Within r2SCAN meta-GGA, amorphous oxide of indium and germanium, metal atomic ratio 5:1 (remark: a learned potential made the glass; not checked against measurements) is found to have an average In-O bond length of 2.188 angstrom, an average Ge-O bond length of 1.791 angstrom, a mean first-shell coordination number of In of 5.57, a mean first-shell coordination number of Ge of 4.30 and a mean first-shell coordination number of O of 3.39.

Within rev-vdW-DF2, solid In(C5H7O3)3 (C5H7O3 has SMILES COC(=O)C=C(C)[O-]) (molecular solid in P1̄, primitive cell of 2 formula units, assumed to pack like the corresponding aluminum compound) is found to have an average In–O bond length of 2.158 angstrom, a shortest O···H contact between neighbouring molecules of 2.40 angstrom, a shortest C···H contact between neighbouring molecules of 2.76 angstrom, a shortest C···C contact between neighboring molecules of 3.39 angstrom and a shortest In···C contact between neighbouring molecules of 4.37 angstrom.